| Crystal | Case | Functional | Result |
|---|---|---|---|
| an isolated pair of neutral V and Cu atoms | lowest electronic state found | scalar-relativistic r²SCAN | E(next) − E(lowest) for the electron configurations found at R = 1 Å 0.74 eV; E(next) − E(lowest) for the electron configurations found at R = 1.1 Å 0.67 eV; E(next) − E(lowest) for the electron configurations found at R = 1.2 Å 0.62 eV; E(next) − E(lowest) for the electron configurations found at R = 1.3 Å 0.55 eV; E(next) − E(lowest) for the electron configurations found at R = 1.4 Å 0.44 eV; E(next) − E(lowest) for the electron configurations found at R = 1.5 Å 0.29 eV |
| neutral Li atom interacting with a neutral Mo atom in vacuum | lowest electronic state identified | scalar-relativistic r²SCAN | E(next) − E(lowest) for the electron configurations found at R = 0.5 Å 0.13 eV; E(next) − E(lowest) for the electron configurations found at R = 0.6 Å 0.51 eV; E(next) − E(lowest) for the electron configurations found at R = 0.7 Å 0.76 eV; E(next) − E(lowest) for the electron configurations found at R = 0.8 Å 0.67 eV; E(next) − E(lowest) for the electron configurations found at R = 0.9 Å 0.44 eV; E(next) − E(lowest) for the electron configurations found at R = 1 Å 0.20 eV |
| neutral Ni atom interacting with a neutral Lu atom in vacuum | lowest electronic state identified | scalar-relativistic r²SCAN | E(next) − E(lowest) for the electron configurations found at R = 0.4 Å 0.30 eV; E(next) − E(lowest) for the electron configurations found at R = 0.5 Å 0.16 eV; E(next) − E(lowest) for the electron configurations found at R = 0.6 Å 0.07 eV; E(next) − E(lowest) for the electron configurations found at R = 0.8 Å 0.29 eV; E(next) − E(lowest) for the electron configurations found at R = 0.9 Å 0.11 eV; E(next) − E(lowest) for the electron configurations found at R = 1 Å 0.40 eV |
| neutral Co atom interacting with a neutral Tc atom in vacuum | lowest electronic state identified | scalar-relativistic r²SCAN | E(next) − E(lowest) for the electron configurations found at R = 0.8 Å 0.78 eV; E(next) − E(lowest) for the electron configurations found at R = 0.9 Å 0.43 eV; E(next) − E(lowest) for the electron configurations found at R = 1 Å 0.01 eV; E(next) − E(lowest) for the electron configurations found at R = 1.1 Å 0.04 eV; E(next) − E(lowest) for the electron configurations found at R = 1.2 Å 0.03 eV; E(next) − E(lowest) for the electron configurations found at R = 1.3 Å 0.12 eV |
| neutral He atom interacting with a neutral Be atom in vacuum | lowest electronic state identified | scalar-relativistic r²SCAN | E(next) − E(lowest) for the electron configurations found at R = 0.9 Å 0.07 eV; E(next) − E(lowest) for the electron configurations found at R = 1 Å 0.04 eV; E(next) − E(lowest) for the electron configurations found at R = 1.1 Å 0.18 eV; E(next) − E(lowest) for the electron configurations found at R = 1.2 Å 0.35 eV; E(next) − E(lowest) for the electron configurations found at R = 1.3 Å 0.54 eV; E(next) − E(lowest) for the electron configurations found at R = 1.4 Å 0.74 eV |
| an isolated pair of neutral Y and Sn atoms | lowest electronic state found | scalar-relativistic r²SCAN | E(next) − E(lowest) for the electron configurations found at R = 1.4 Å 0.26 eV; E(next) − E(lowest) for the electron configurations found at R = 1.5 Å 0.18 eV; E(next) − E(lowest) for the electron configurations found at R = 1.6 Å 0.52 eV; E(next) − E(lowest) for the electron configurations found at R = 2.2 Å 0.46 eV; E(next) − E(lowest) for the electron configurations found at R = 2.4 Å 0.05 eV; E(next) − E(lowest) for the electron configurations found at R = 2.6 Å 0.13 eV |
| an isolated pair of neutral Os and Pt atoms | lowest electronic state found | scalar-relativistic r²SCAN | E(next) − E(lowest) for the electron configurations found at R = 1.1 Å 0.33 eV; E(next) − E(lowest) for the electron configurations found at R = 1.3 Å 0.46 eV; E(next) − E(lowest) for the electron configurations found at R = 1.4 Å 0.79 eV; E(next) − E(lowest) for the electron configurations found at R = 1.5 Å 0.66 eV; E(next) − E(lowest) for the electron configurations found at R = 1.6 Å 0.28 eV; E(next) − E(lowest) for the electron configurations found at R = 1.8 Å 0.46 eV |
| an isolated pair of neutral Be and Bi atoms | lowest electronic state found | scalar-relativistic r²SCAN | E(next) − E(lowest) for the electron configurations found at R = 1.2 Å 0.61 eV; E(next) − E(lowest) for the electron configurations found at R = 1.3 Å 0.34 eV; E(next) − E(lowest) for the electron configurations found at R = 1.5 Å 0.36 eV; E(next) − E(lowest) for the electron configurations found at R = 1.6 Å 0.73 eV; E(next) − E(lowest) for the electron configurations found at R = 1.8 Å 0.87 eV; E(next) − E(lowest) for the electron configurations found at R = 2 Å 0.32 eV |